Simulation summary

We ran r2SCAN on phosphorus at the sulfur position (next to 1 Cu and 3 Ti) in rhombohedral Ti₃CoCu₂S₈ in R-3m, No. 166 (substitution level 1/16) and found that its D(E) averaged from about 0.4 eV below to about 0.4 eV above EF is 0.326 states/eV per atom, its spin polarization around the Fermi energy is 31.72 %, its net spin magnetization integrated over the cell is 0.881 μB and its max. atomic spin moment ms is 0.585 μB.
We ran HSE06 on orthorhombic In₂Pd₅Ge in Pbam, No. 55 and found that its D(E) averaged from about 0.4 eV below to about 0.4 eV above EF is 0.277 states/eV per atom.
We ran HSE06 on the (100) surface of ZrTiAs in I4/mmm (3.7 Å film) and found that its D(E) averaged from about 0.2 eV below to about 0.2 eV above EF is 0.977 states/eV per atom.
When the (11-20) trigonal RhTaBaO₆ surface in P312, No. 149 (5.3 Å slab) is calculated with r2SCAN, the mean NN distance is 1.922 Å, the extent of the slab's atomic coordinates along the surface normal is 5.042 Å and the minimum interatomic distance is 1.766 Å.
We ran PBEsol on cubic Fe₂TiSi in Fm-3m, No. 225 and found that its volume per atom is 11.1 Å³ per atom.
We ran r2SCAN+rVV10 on CaMgGe in Pnma and found that its ΔEf is -0.67 eV atom⁻¹.
When Zr3Si2Ge in C2/c is calculated with PET-OMAD-S (machine-learned potential), the volume per atom is 17.6 Å³ per atom.
When bismuth at the selenium position in orthorhombic Pb₅Se₂Te₃ in Immm, No. 71 (substitution level 1/6) is calculated with HSE06, the calculated widest gap in the density of states around EF is 0.695 eV and the calculated gap between the highest occupied and lowest unoccupied levels is 0.000 eV.
When rhombohedral Al₄Cu₂Co in R-3m, No. 166 is calculated with EAM (force field) (remark: doubtful: it relaxed to a cell whose proportions differ from the given one's by over 8%), the second-order elastic constant C44 is 32.87 GPa, the VRH Poisson's ratio is 0.336, the polycrystalline longitudinal elastic wave velocity vl is 5.473 km s⁻¹, the polycrystalline transverse sound velocity is 2.724 km s⁻¹ and the elastic Debye temperature θD is 372.9 K.
We ran PBEsol on the (10-10) surface of Ni2Zn2Ge in P-3m1 (3.4 Å film) and found that its calculated band gap is 0.00 eV.
When a thin (100)-oriented layer of Bi₂In₈Au (roughly 8 angstroms thick, using the ordered phase's crystallographic axes, outermost indium atoms replaced by gallium) is calculated with r2SCAN, the D(E) averaged from about 0.2 eV below to about 0.2 eV above EF is 0.518 states/eV per atom.
When Sn substituting for In (site 5 of 6) in In6PAs2Sb3 in P1 (1 in 12) is calculated with LDA (remark: doubtful), the ΔE_sub is 0.48 eV.
We ran BEEF-vdW on a neutral germanium vacancy (site 9 of 10) in trigonal SnGe₁₀Si in P3m1, No. 156 (48-atom host supercell) (remark: doubtful) and found that its net spin magnetization integrated over the cell is 0.222 μB and its max. atomic spin moment ms is 0.037 μB.
When a neutral indium vacancy in tetragonal Al₂Ga₂InN₅ in I4mm, No. 107 (vs. pure elements, 50 atoms/cell) is calculated with r2SCAN, the formation energy E_f is 3.67 eV.
When an ultrathin sheet of MnS₂ is calculated with r2SCAN+rVV10, the max. atomic spin moment ms is 3.103 μB.
We ran PBEsol on Zn substituting for Al in Nb4Al3 in Cmmm (1 in 12) and found that its D(E) averaged from about 0.4 eV below to about 0.4 eV above EF is 0.789 states/eV per atom.
We ran PET-MAD-S 1.6 (machine-learned potential) on Sc3RuGa2Al3 in P-62m and found that its volume per atom is 17.5 Å³ per atom.
When the (101) surface of HfAgGe2 in P4/nmm (10.7 Å film) is calculated with HSE06 (remark: doubtful: it includes the strain energy of another functional's geometry), the surface energy per unit area is 1.53 J m-2.
When iron at the copper position in 3R β-CuCNS (substitution level 1/8) is calculated with MS-PBEl (remark: doubtful: it includes the strain energy of another functional's geometry), the ΔE_sub is 0.32 eV.
When monoclinic NiPt₅Ge₃ in Cm, No. 8 is calculated with r2SCAN+SOC, the D(E) averaged from about 0.4 eV below to about 0.4 eV above EF is 0.278 states/eV per atom.
When the (100) tetragonal In₃AuBa surface in I4mm, No. 107 (7.1 Å slab) is calculated with r2SCAN, the surface energy per unit area is 0.69 J m-2.
When orthorhombic InSc₂Mg in Cmcm, No. 63 is calculated with r2SCAN, the D(E) averaged from about 0.4 eV below to about 0.4 eV above EF is 0.720 states/eV per atom.
We ran LDA on a thin (001)-oriented layer of Ga₅NiIr₆ (film thickness ~13 Å, {110}-oriented with respect to the parent cubic axes, In in place of the outermost Ga) and found that its D(E) averaged from about 0.2 eV below to about 0.2 eV above EF is 0.646 states/eV per atom and its max. atomic spin moment ms is 0.000 μB.
When the (010) orthorhombic InScN₂ surface in Pmc2₁, No. 26 (12.2 Å slab) is calculated with HSE06, the calculated direct gap Eg,dir is 2.702 eV.